Computed values

crystal  space group  case  theory  remark  result
wurtzite Al0.75Sc0.25N with Ca on 4.17% of the cation sites and O on 4.17% of the anion sites  -  stress-free, one quasi-random Al34Sc12Ca2N46O2 cell  r2SCAN  not checked against measurements  lattice constant a 3.250 Å; lattice constant c 5.024 Å
(101)-oriented alpha-cristobalite SiO2 with 4.9 Q3 Si-OH surface sites per nm²  -  band of the antisymmetric Si-C stretch of CH3 bonded to Si (mixed with the skeletal bend at Si bonded to two C, Cl and O; rock of CH3 bonded to Si; one mode per cell) at the reacting site after the step O-H* + SiMe3Cl → O-SiMe2Cl* + CH4, 1.6 nm² supercell  PBEsol  not checked against measurements; the product may have lower forms  infrared intensity (per cell, field normal to the surface) 0.6 km/mol
subsurface interstitial F under the Al-terminated θ-CuAl2(001) surface  -  the most weakly bound atom of an adsorbed layer of 5.5 F atoms/nm² (4 per cell), with the others left on the surface, most stable site 2.15 to 5 Å deep  rev-vdW-DF2  -  height of F above the clean surface's top atoms -4.40 Å; distance from F to the nearest Al 1.82 Å; distance from F to the nearest other F of the layer 6.94 Å; Bader charge of F -1.05 e
hydrogenated amorphous carbon with 36 atomic percent hydrogen (simulated as C96H54)  -  one N2 molecule, lowest-energy site in one cell, centered 2.86 Å from the nearest atom of the pristine glass, shortest contact N–H 2.62 Å  PBE0-D3(BJ) on r2SCAN+rVV10 geometries  not checked against measurements; the glass is a bond-switching model; for the intact gas, which may also react with the glass  solution energy (from the free gas, negative if bound) -0.32 eV
titanium(III) phosphide  #194  r²SCAN geometry  PBEsol  -  ballistic conductance per area (across the (0001) plane) 0.270 ×10¹⁵ S/m²; ballistic conductance per area (across the (10-10) plane) 0.346 ×10¹⁵ S/m²; ballistic conductance per area (across the (11-20) plane) 0.355 ×10¹⁵ S/m²; ballistic conductance per area (across the (10-11) plane) 0.344 ×10¹⁵ S/m²
an O vacancy with added 2 H near the interface of amorphous Al2O3 on amorphous InGaZnO4  -  0.2 Å into the amorphous InGaZnO4 from interface 1  HISS  one site in one model; not checked against measurements  binding energy (positive if bound) relative to 2 free H atoms (Fermi level at the CBM of amorphous InGaZnO4) 4.96 eV
the reaction O2* → 2 O* on Ir(111)  -  -  harmonic transition-state theory on RPBE//rev-vdW-DF2  -  log10 of the forward rate constant in s⁻¹ (200 °C) 11.8; log10 of the forward rate constant in s⁻¹ (300 °C) 12.1; log10 of the forward rate constant in s⁻¹ (400 °C) 12.2; log10 of the backward rate constant in s⁻¹ (300 °C, per site at unit coverages) -6.6; log10 of the reaction probability per collision from the gas (300 °C) 0.0
bare monoclinic HfO2(001)  -  ordered monolayer of the phosphonic acid C12H11O3P (R-PO(OH)2 → RPO3H* + H*, R = biphenyl-4-yl, H* on a surface anion)  rev-vdW-DF2  this kind of calculation missed its lab check; at one density or more, includes a rearrangement of the surface; at one density or more, protons moved, so the layer isn't quite the equation's product  packing density with the lowest energy per molecule (out of 2.53 and 3.79) 2.53 molecules/nm²